DFT results

Task: estimate the HSE06 result for sodium in an interstitial position in 3C-SiC (defect charge of +1).
Answer: isotropic on-site force constant of Na 27.3 eV/Å²